First-principles data

DFT (PBEsol) gives the Sc3PdGa2 (101) surface in P4/mmm (12.6 Å thick film) a workfunction of 3.47 eV.